First-principles data

## uncovered (110) face of molybdenum, Cl atom (bonded to Ti, and to Mo of the surface; one of 2 alike) of intact adsorbed TiCl4, surface concentration Γ = 0.89 nm⁻²
RPBE ΔSCF on r2SCAN+rVV10 geometries results
remark: its lab check passed, but had no case like this; partly dissociated, with a bond stretched by over 18%; at best metastable, as a reacted form is lower
Cl 2p3/2 core-electron binding energy (CEBE) from EF on a scale anchored to one measured line: 198.93 eV

## the gas-phase dissociation Fe(PF3) → Fe + PF3
PBE0-D3(BJ)//ωB97X-D3(BJ) results
remark: not checked against measurements; a ground state's spin is unsure
bond dissociation energy D_0: 0.28 eV